Compound; Symmetry; Method; Mean distance from the Sb site to its 3 nearest neighbours [Å]
monoclinic AsSb; #12; GGA-PBEsol; 2.794